{"compound": "rutile TiO2", "space_group": "P42/mnm", "system": "Mo on Ti's site, charge 0, spin 1, about C2h symmetry, nucleus: Ti with 6 O at 1.93 to 2.00 Å, 3.59 Å from the atom with the most spin, mean of 2 alike", "method": "r2SCAN on HSE06 geometries", "net spin on the atom (in its Voronoi cell) [electrons]": 0.024}
{"compound": "product complex of the gas-phase protolysis Hf(N(CH3)2)3Cp + HI → Hf(N(CH3)2)2CpI + HN(CH3)2", "system": "singlet", "method": "ωB97X-D3(BJ)", "Hf-N distance (bond that the reaction breaks) [Å]": 2.52, "Hf-N Mayer bond order (bond that the reaction breaks)": 0.32, "H-I distance (bond that the reaction breaks) [Å]": 2.78, "H-I Mayer bond order (bond that the reaction breaks)": 0.03, "Hf-I distance (bond that the reaction forms) [Å]": 2.86, "Hf-I Mayer bond order (bond that the reaction forms)": 0.81}
{"compound": "bare Au(111) surface", "system": "ordered monolayer of the amine C6H7N (R-NH2 → RNH2*, R = phenyl), 4.58 molecules per nm², 2 per cell", "method": "r2SCAN+rVV10 on rev-vdW-DF2 geometries", "remark": "not checked against measurements; without the herringbone reconstruction; no molecule is bonded to the surface", "reaction energy per molecule (from the uncoated surface and the gas, negative if favourable) [eV]": -0.86}
{"compound": "HBr adsorbed on bare W-terminated WC(0001)", "system": "coverage 1.14 per nm², intact", "method": "vdW-DF2", "remark": "at best metastable, as a reacted form is lower in r2SCAN+rVV10", "shortest bond from adsorbate Br to surface W [Å]": 3.02}
{"compound": "the gas-phase protolysis Mo(N(CH3)2)4 + N2H4 → Mo(N(CH3)2)3(NH2NH) + HN(CH3)2", "method": "ωB97X-D3(BJ)", "reaction entropy at 298 K and 1 bar [J/(mol K)]": 7.5, "zero-point contribution to the reaction enthalpy [kJ/mol]": 4.7}
{"compound": "reaction HfCp2Cl2* → Hf(cyclo[CCHCHCHCH])CpCl2* + H* on Si-terminated HfSi(210) (axes b < c < a)", "method": "harmonic transition-state theory on rev-vdW-DF2", "remark": "this method missed its lab check on barriers", "log10 of the forward rate constant in s⁻¹ (200 °C)": 6.2, "log10 of the forward rate constant in s⁻¹ (300 °C)": 7.3, "log10 of the forward rate constant in s⁻¹ (400 °C)": 8.1, "log10 of the reaction probability per collision from the gas (300 °C)": 0.0}
{"compound": "solution-phase oxidation of the Si-Si linkage of SiH₃-SiH₃ (a molecular cluster representing silicon) by HO₂⁻ in water", "system": "4 further explicit waters, etchant at 1 mol/L, multistep oxidation", "method": "PBE0-D3(BJ)/SMD//B3LYP-D4", "remark": "this method missed its lab check; the change with temperature is unreliable", "log10 of the Eyring rate per bond in s⁻¹ (80 °C, 1 mol/L of etchant)": 4.1}
{"compound": "bare (010) β-Ga₂O₃", "system": "surface O atom (bonded to Mo of the adsorbate; 0.1 Å above the adsorbate-free surface's top heavy atom) beside intact adsorbed MoF6, coverage 0.73 per nm²", "method": "HSE06 ΔSCF on r2SCAN+rVV10 geometries", "remark": "its lab check passed, but had no case like this; the surface is metastable, as it has a lower form; partly dissociated, with a bond stretched by over 18%; at best metastable, as a reacted form is lower; a bond of the surface opens; less sure, as electrons probably drifted into a level that the hole pulls down", "core-level O 1s binding energy (from the vacuum level of the adsorbate-free surface, calibrated to one measured line) [eV]": 537.22, "core-level O 1s binding-energy shift (relative to the substrate's own line) [eV]": 0.93}
{"compound": "baddeleyite (O₂Zr)", "system": "pair made of tantalum substituting for zirconium and interstitial hydrogen, charge +1, spin 1/2, about C1 symmetry, nucleus: Zr with 7 O at 2.05 to 2.25 Å, 3.4 Å from the atom with the most spin", "method": "HSE06 hybrid DFT", "remark": "hardly checked against measurements for such a metal; this charge is never the stable one; the isotropic part is numerically unsure by about 3 MHz; the isotropic part lacks core polarization", "principal ⁹¹Zr hyperfine value (smallest in size) [MHz]": -11.5, "principal ⁹¹Zr hyperfine value (middle in size) [MHz]": -12.6, "principal ⁹¹Zr hyperfine value (largest in size) [MHz]": -13.7}
{"compound": "homogeneous gas reaction in which RhF₆ and SiH(CH₃)₃ swap ligands to yield RhHF₅ and SiF(CH₃)₃", "method": "CCSD(T)//ωB97X-D3(BJ)", "remark": "not checked against measurements; a large T1 diagnostic; a species has a lower, rearranged form", "reaction enthalpy at 298 K [kJ/mol]": -200.0}
{"compound": "ZB AsGa", "system": "iridium substituting for gallium, charge +1, spin 1/2, about C3v symmetry, nucleus: As with 1 Ir at 2.40 Å and 3 Ga at 2.48 Å, 2.4 Å from the atom with the most spin", "method": "HSE06 hybrid DFT", "remark": "sensitive to the k-mesh; rough, as it's sensitive to the k-mesh; the isotropic part lacks core polarization; in a test radical the isotropic part was over 25% off the all-electron value", "principal ⁷⁵As hyperfine value (smallest in size) [MHz]": 135, "principal ⁷⁵As hyperfine value (middle in size) [MHz]": 135, "principal ⁷⁵As hyperfine value (largest in size) [MHz]": 282}
{"compound": "vacant O site near the amorphous SiO₂/monolayer MoS₂ interface", "system": "4.5 Å into the amorphous SiO2 from interface 1, total charge +1, reaction: Si-H-Si → Si-Si + H on a nearby anion", "method": "r2SCAN+rVV10 + transition-state theory with a kT/h prefactor", "remark": "one path at one site in one model; the products have a lower arrangement; not checked against measurements", "log10 of the zero-point-corrected reverse rate per second (at 125 °C)": -4.1, "log10 of the zero-point-corrected reverse rate per second (at 400 °C)": 3.1}
{"compound": "zinc-blende GeSi", "space_group": "F4̄3m, #216", "system": "pair made of a germanium vacancy and interstitial oxygen, an ordered alloy, charge 0, C2v symmetry, atom: the defect's O, with 2 Si as neighbours", "method": "r2SCAN meta-GGA", "single-atom (Einstein) wavenumber (stiffest axis, with all other atoms held) [cm-1]": 755, "single-atom (Einstein) wavenumber (middle axis, with all other atoms held) [cm-1]": 287, "single-atom (Einstein) wavenumber (softest axis, with all other atoms held) [cm-1]": 213}
{"compound": "aqueous-phase oxidation of GaCl₂(H₂O)-AsH₂ (a model cluster for GaAs) with Br₂ at the Ga-As bond", "system": "3 further explicit waters, etchant at 1 mol/L, multistep oxidation", "method": "ωB97M-V/SMD//B3LYP-D4", "remark": "this method missed its lab check; includes the metal's uptake of water; the metal may hold too few waters", "Gibbs energy of the intermediate relative to the separated reactants (with the bond whole and no new group other than water on the metal after the oxidant has split, 25 °C) [kJ/mol]": -158.9}
{"compound": "α-cristobalite SiO2(101) with 4.9 single silanols per nm²", "system": "Zr atom (in C13H17O4Zr; bonded to O and 6 C, and to O of the surface) of the adsorbed product of the step O-Zr(MeCp)2(OMe)* + O3 → O-Zr(MeCp)(OMe)(MeCpO3)* (earlier: Zr(MeCp)2Me(OMe) binds at O-H and loses Me as CH4), coverage 0.61 per nm²", "method": "r2SCAN+rVV10", "remark": "the product may have lower forms", "bond length Zr-O [Å]": 2.00, "shortest bond length Zr-C [Å]": 2.30, "longest bond length Zr-C [Å]": 2.54, "bond length Zr-O (to the surface) [Å]": 1.96, "height above the adsorbate-free surface's top heavy atom [Å]": 1.9}
{"compound": "reaction Ir(MeCp)(chd)* → Ir(cyclo[C(CH2)CHCHCHCH])(chd)* + H* on Ir(211) precovered with 7.7 CO per nm²", "system": "1.82 nm² cell, chd: 1,3-cyclohexadiene", "method": "RPBE//rev-vdW-DF2", "remark": "any barrier to entering the layer is left out", "energy of the transition state relative to the gas-phase reactant [eV]": 4.18}